Computed values

[DFT-r2SCAN] orthorhombic La2Pd3Cu [#25]: bulk modulus = 86 GPa
[DFT-r2SCAN] NiIr4ZnGa2 [P4/mmm]: bulk modulus = 253 GPa
[DFT-r2SCAN] rhombohedral Sc4MgPdGa2 [#166]: bulk modulus = 83 GPa
[DFT-r2SCAN] orthorhombic CoRuP [#62]: bulk modulus = 254 GPa